DFT results

crystal	symmetry	theory	E_f [eV atom⁻¹]
Y2ZnGe	Pmc21, orthorhombic	r2SCAN	-0.74